Q: What does WC give for In5As4Sb (I-4m2) (+1.6% uniaxial strain along [001])?
A: The atomic volume is 29.9 Å³ per atom.